When monoclinic Ag<sub>2</sub>Al<sub>2</sub>S<sub>3</sub>Te (No. 5) is calculated with r²SCAN, the atomic volume is 23.3 Å³ per atom.

When the Ge<sub>As</sub> defect in monoclinic AsFO (No. 14) (1/8 substitution) is calculated with LDA, the net spin magnetization integrated over the cell is 1 μ_B and the maximum atom-resolved spin moment is 0.340 μ_B.

When the neutral H<sub>i</sub> defect in trigonal AgAuIn<sub>3</sub>PtY<sub>3</sub> (No. 143) (27-atom host supercell) is calculated with r²SCAN, the mean density of states in a window of roughly ±0.4 eV centred on E<sub>F</sub> is 0.344 states/eV per atom.

When the neutral V<sub>Ba</sub> defect in monoclinic Ba<sub>2</sub>O<sub>13</sub>Zr<sub>6</sub> (No. 12) (42-atom host supercell) is calculated with PBEsol, the mean density of states in a window of roughly ±0.4 eV centred on E<sub>F</sub> is 0.156 states/eV per atom.

When a (10-10) film of Ba2YS3 (about 14 Å thick (on the ordered crystal's own axes), with Ca for the outermost Ba) is calculated with BLYP, the electron work function is 2.32 eV.

We ran PBEsol+DMFT on rhombohedral AlCo<sub>2</sub>Cu<sub>2</sub> (No. 166) and found that its max. long-lived d moment (PM state) is 0.375 μ_B and its largest instantaneous d-shell magnetic moment is 1.457 μ_B.

We ran r²SCAN on Sn substituting for Pb in Rb2PbO3 (Pnma) (1 in 4) and found that its lattice parameter a is 5.988 angstrom, its unit-cell edge length b is 10.85 angstrom, its unit-cell parameter c is 7.414 angstrom, its average nearest-neighbor distance at the 5-coordinate dopant site is 2.055 angstrom and its volume change per atom is -1.455 %.

When the (100) surface of RuIr5 (Cmmm) (5.7 Å film) is calculated with rMS-RPBEl, the mean density of states in a window of roughly ±0.2 eV centred on E<sub>F</sub> is 1.158 states/eV per atom.

When N substituting for O (next to 2 Cu) in YCuO3 (Pbcm) (1 in 24) is calculated with DD-PBE0, the calculated max. energy gap near E<sub>F</sub> is 2.063 eV, the calculated energy of the lowest unoccupied state relative to the highest occupied state is 2.063 eV, the net spin magnetization integrated over the cell is 1 μ_B and the maximum atom-resolved spin moment is 0.714 μ_B.

We ran r²SCAN on the (10-11) surface of RuCo6 (R-3) (12.4 Å film) and found that its γ<sub>surf</sub> is 2.68 J/m2.

We ran HSE06+D3(BJ) on a sheet of SbSe2 (R-3m) (4 layers) and found that its calculated energy gap is 0.00 eV.

When orthorhombic BaHfSe<sub>3</sub> (No. 63) is calculated with r²SCAN, the atomic volume is 29.7 Å³ per atom.

When the hexagonal B<sub>6</sub>Sc<sub>2</sub>Ti (10-10) surface (No. 191) (4.6 Å slab) is calculated with HSE06, the electron work function is 4.07 eV.

When LaCu2GaGe (P4/nmm) is calculated with r2SCAN+SOC, the mean density of states in a window of roughly ±0.2 eV centred on E<sub>F</sub> is 0.399 states/eV per atom.

When the rhombohedral F<sub>6</sub>MoZn (11-20) surface (No. 148) (5.2 Å slab) is calculated with r2SCAN+rVV10, the maximum atom-resolved spin moment is 1.162 μ_B.

When rhombohedral Ga<sub>2</sub>Ir<sub>2</sub>Ta<sub>2</sub>Zr (No. 166) is calculated with vdW-DF-C09, the mean density of states in a window of roughly ±0.4 eV centred on E<sub>F</sub> is 0.405 states/eV per atom.

When the tetragonal AgAlSe<sub>4</sub>Zn<sub>2</sub> (100) surface (No. 121) (5.8 Å slab) is calculated with PBEsol, the E<sub>vac</sub> − E<sub>CBM</sub> is 4.29 eV.

When monoclinic Hf<sub>10</sub>PtSb<sub>5</sub> (No. 5) is calculated with r²SCAN, the lattice parameter a is 12.32 angstrom, the unit-cell edge length b is 10.99 angstrom and the unit-cell parameter c is 5.577 angstrom.

When the neutral V<sub>Hf</sub> defect in rhombohedral HfN<sub>5</sub>Ti<sub>3</sub>Zr (No. 160) (40-atom host supercell) is calculated with PBEsol, the mean density of states in a window of roughly ±0.4 eV centred on E<sub>F</sub> is 0.352 states/eV per atom.

We ran r2SCAN+D3(BJ) on the neutral V<sub>Pt</sub> defect (next to 10 Pt) in tetragonal AgPt<sub>8</sub> (No. 139) (27-site supercell, μ_Pt at the Pt-rich limit) (remark: doubtful: it includes the strain energy of another functional's geometry) and found that its formation enthalpy is 1.71 eV.

When the Ta<sub>Rh</sub> defect in tetragonal NbRh (No. 123) (1/16 substitution) is calculated with r2SCAN+SOC (remark: doubtful: it includes the strain energy of another functional's geometry), the ΔE<sub>sub</sub> is 1.29 eV.

We ran optB88-vdW on Br substituting for Se (site 3 of 3) in Ti5Se8 (C2/m) (1 in 16) and found that its ΔE<sub>sub</sub> is -0.02 eV.

We ran HISS on monoclinic Hg<sub>3</sub>S<sub>2</sub>Se (No. 9) and found that its calculated energy gap is 0.54 eV.

We ran PBEsol on trigonal HfRu<sub>3</sub>Zr<sub>2</sub> (No. 164) and found that its mean density of states in a window of roughly ±0.4 eV centred on E<sub>F</sub> is 0.324 states/eV per atom, its G<sub>Hill</sub> is 89.50 GPa, its VRH Young's modulus is 234.1 GPa, its elastic stiffness coefficient c<sub>11</sub> is 316.5 GPa, its elastic stiffness coefficient c<sub>12</sub> is 137.7 GPa and its elastic stiffness coefficient c<sub>13</sub> is 154.3 GPa.